Computed values

| crystal | symmetry | case | theory | near-Fermi-level density of states (DOS, window half-width ≈ 0.2 eV) [states/eV per atom] |
|---|---|---|---|---|
| HfNiAuAl | P-3m1 | - | TM | 0.476 |
| NbW$_{4}$Mo(100) slab | Cmm2 | 9.5 Å film | EV93 | 0.806 |